Calculated properties

| Formula | Space group | System | Theory | Remark | Result |
|---|---|---|---|---|---|
| ordered Rb<sub>0.75</sub>K<sub>0.25</sub>I | Cmmm | - | DFT (PBEsol) | - | lowest optical phonon at the zone centre (negative if imaginary) 24.28 cm⁻¹; mean electronic relative permittivity 2.888; long-wavelength refractive index (mean over directions) 1.700 |
| Zr-V-Fe compound Zr<sub>2</sub>VFe<sub>3</sub> | R-3m | - | hybrid DFT (HSE06) | doubtful | density of states within about 0.2 eV of the Fermi level 0.474 states/eV per atom; spin polarisation near the Fermi level 44.25 %; largest spin moment on one atom 2.945 μB |
| Zr-Ru-Zn compound Zr<sub>2</sub>RuZn | P4/mmm | lattice parameters set to Ti<sub>2</sub>RuZn values | DFT (PBEsol) | - | density of states within about 0.2 eV of the Fermi level 0.448 states/eV per atom; mean Fermi velocity 3.988 10⁵ m/s; Drude plasma energy (mean over directions) 4.657 eV; Drude plasma energy (in the basal plane) 4.899 eV; Drude plasma energy (along c) 4.130 eV; resistivity times mean free path, ρλ (mean over directions) 12.91 10⁻¹⁶ Ω m² |
| VSTe | R-3m | - | rev-vdW-DF2 | - | density of states within about 0.2 eV of the Fermi level 0.855 states/eV per atom; spin polarisation near the Fermi level 45.24 %; largest spin moment on one atom 1.038 μB |
| AuPSeS | P1 | - | HSE12 | doubtful: it includes the strain energy of another functional's geometry | energy of mixing from AuPS2 and AuPSe2 in the Cm structure 3.386 meV/atom |
| AgSbSn2 | P4/mmm | - | hybrid DFT (HSE06) | - | formation energy 0.19 eV per atom |
| trinickel silicide | I4/mmm | lattice parameters set to Ni<sub>3</sub>Ge values | DFT (r2SCAN) | - | mean distance to the nearest neighbour 2.476 Å; mean distance from the Si site to its 12 nearest neighbours 2.501 Å |
| Mn-Pd-Ni compound Mn<sub>4</sub>Pd<sub>3</sub>Ni | P4/mmm | - | MACE-MPA-0 (machine-learned potential) | - | lowest optical phonon at the zone centre (negative if imaginary) 77.37 cm⁻¹ |
| CdHgSTe | R3m | - | DFT (PBEsol) | - | formation energy -0.26 eV per atom |
| ordered Ba<sub>0.5</sub>Sr<sub>0.5</sub> | P-3m1 | - | hybrid DFT (HSE06) | - | formation energy 0.02 eV per atom |
| ordered CaTe<sub>0.2</sub>Se<sub>0.8</sub> | Immm | - | MACE-MPA-0 (machine-learned potential) | - | shear modulus (Hill average) 30.14 GPa; Young's modulus (Hill average) 73.99 GPa; Poisson's ratio (Hill average) 0.228; longitudinal speed of sound in a polycrystal 4.716 km/s; transverse speed of sound in a polycrystal 2.800 km/s; elastic Debye temperature 304.7 K |
| Rb4AuI2Cl | P2/m | on the lattice of Cs4AuI2Cl | mTASK | - | calculated smallest direct gap 6.012 eV |
| Ca3La3Rh3Pd2Pt | C2 | - | DFT (r2SCAN) | - | formation energy -0.76 eV per atom |
| NaCuAsO4 | I-4 | - | PBEsol+SOC | - | largest spin moment on one atom 0.606 μB; largest orbital moment on one atom, in size 0.128 μB |
| Cd<sub>2</sub>Zn<sub>2</sub>SeTe<sub>3</sub> | Amm2 | - | DFT (r2SCAN) | doubtful | static dielectric constant 10.8 |
| ordered GaP<sub>0.4</sub>Sb<sub>0.6</sub> | I-4m2 | - | DFT (r2SCAN) | - | lowest optical phonon at the zone centre (negative if imaginary) 50.74 cm⁻¹; mean lattice thermal conductivity at 300 K 18.54 W/(m K); lattice thermal conductivity across the c axis at 300 K 21.23 W/(m K); mean lattice thermal conductivity at 300 K with a single isotope of each element 18.95 W/(m K) |
| MgLiBN<sub>2</sub> | I-4m2 | - | DFT (PBEsol) | - | lowest optical phonon at the zone centre (negative if imaginary) 250.5 cm⁻¹ |
| TaSrNO<sub>2</sub> | P4mm | - | DFT (PBEsol) | - | bulk modulus 158 GPa |
| Zn-Au-Al compound ZnAu<sub>2</sub>Al | P6<sub>3</sub>/mmc | - | DFT (PBEsol) | - | density of states within about 0.2 eV of the Fermi level 0.205 states/eV per atom |
| MoZrSnSe<sub>6</sub> (molybdenum zirconium tin selenide) | R3 | - | r²SCAN+rVV10 | - | volume 24.7 Å³ per atom |
| LaCoH<sub>6</sub> (lanthanum cobalt hydride) | R-3m | -1.5% equibiaxial strain in (0001) | MS2 | - | calculated smallest direct gap 2.651 eV |
| ordered Cd<sub>0.8</sub>Mg<sub>0.2</sub>Se | I-4m2 | lattice parameters set to Cd<sub>4</sub>MgS<sub>5</sub> values | TASK | - | calculated band gap 2.66 eV |
| Ru-Al-Ni compound Ru<sub>3</sub>AlNi<sub>2</sub> | P3m1 | - | hybrid DFT (HSE06) | - | elastic constant C44 99.65 GPa; Poisson's ratio (Hill average) 0.289; longitudinal speed of sound in a polycrystal 6.466 km/s; transverse speed of sound in a polycrystal 3.522 km/s; elastic Debye temperature 503.8 K |
| W-Mo-Pt compound W<sub>2</sub>MoPt | Pmmm | - | DFT (r2SCAN) | - | volume 15.7 Å³ per atom |
| Cd<sub>2</sub>Cs<sub>2</sub>SSe<sub>2</sub> | C2/m | +1% equibiaxial strain in (100) | hybrid DFT (HSE06) | - | calculated band gap 2.30 eV |
| Ga<sub>2</sub>Al<sub>3</sub>NPAs<sub>3</sub> | Cm | - | PET-OMat-S (machine-learned potential) | - | longitudinal speed of sound in a polycrystal 5.853 km/s; transverse speed of sound in a polycrystal 3.397 km/s; elastic Debye temperature 412.7 K |
| silver bismuth tungstate | P-1 | - | DFT (PBEsol) | - | calculated band gap 1.50 eV |
| Sn<sub>2</sub>ReMoS<sub>8</sub> (tin rhenium molybdenum sulfide) | P3m1 | - | r²SCAN+rVV10 | - | density of states within about 0.4 eV of the Fermi level 0.197 states/eV per atom |
| Zr-Ti-Pd compound ZrTi<sub>2</sub>Pd | P4/mmm | - | DFT (LDA) | - | formation energy -0.32 eV per atom |
| fluorite-type nickel disilicide | - | -1% equibiaxial strain in (001) | DFT (PBEsol) | without LO-TO splitting | highest zone-center phonon frequency 343 cm⁻¹ |
| Mg<sub>2</sub>ZrTiO<sub>6</sub> (magnesium zirconium titanium oxide) | C2/m | - | DFT (LDA) | doubtful | mean electron effective mass 0.92 electron masses |
| magnesium metagermanate ilmenite | - | - | MACE-MPA-0+D3(BJ) (machine-learned potential) | - | lowest optical phonon at the zone centre (negative if imaginary) 189.5 cm⁻¹ |